First-principles data

| compound | symmetry | system | method | remark | result |
|---|---|---|---|---|---|
| Hf2V2CN3 | C2/m | +1% biaxial strain in the (100) plane | MACE-MPA-0 (machine-learned potential) | - | volume 10.7 A^3/atom |
| Zr3Mo3Si2 | #155 | - | LDA | - | DOS near EF (about ±0.2 eV) 1.067 states/eV per atom |
| Zn2SeTe | #8 | - | GGA-PBEsol | - | volume 25.1 A^3/atom |
| In2GaSb3 | I-4m2 | +3% biaxial strain in the (001) plane | GGA-PBE | - | strain component in the direction normal to (001) -3.034 % |
| BeSiCTe | - | 2D sheet | r²SCAN | doubtful | electron affinity χ 4.52 eV |
| Sc2AlN3 | #15 | - | PET-OMat-S (machine-learned potential) | - | GH 149.1 GPa; VRH-averaged elastic modulus E 361.4 GPa; Γ-point frequency of the computational cell's topmost phonon branch 677.3 cm-1; ΔE relative to the Immm configuration 3.517 meV atom⁻¹ |
| Na2Cd3Te4 | #215 | under an applied pressure of 0.5 GPa | GGA-PBEsol | without LO-TO splitting | highest phonon wavenumber at q = 0 (without LO–TO splitting) 233 cm-1 |
| HfSn3O8 | #65 | - | GGA-PBE | - | electron band mass 0.26 m₀ |